[DFT (LDA)] tetragonal Al2NiY (P4/mmm, no. 123) (remark: doubtful: the cell and its end members may not have kept one structure): enthalpy of mixing ΔH_mix from the Pm-3m end members YAl and NiAl = 249.2 meV/atom